Simulation summary

LDA gives a (112̄0)-oriented surface of WTi₂SiC₄ (space group P3m1, No. 156) (d_slab = 6.5 Å) an ionization potential (IP) of 4.02 eV.
HSE03 gives Sr₃SnGe₂F₁₈ (space group Immm, No. 71) (remark: doubtful: it includes the strain energy of another functional's geometry) an alloy formation enthalpy from the Fm3̄m parent compounds SrSnF₆ and SrGeF₆ of 4.093 meV per atom.
MACE-MPA-0 (machine-learned potential) predicts that neutral antisite silicon on the vanadium sublattice (Si_V) in TaVSi (space group P6̄2m, No. 189) (27-atom supercell, referenced to the pure elements) has an E_form of 1.07 eV.
r2SCAN gives La substituting for Ba in BaCaCdAs2 (space group Cmc21) (1 in 6) a lattice parameter along the a axis of 4.450 Å, a lattice parameter b of 17.68 Å, a lattice parameter c of 7.123 Å, a doped-site bond distance d_avg, averaged over the 5 nearest neighbours of 3.190 Å and a ΔV/V (per-atom volumes) of -1.608 %.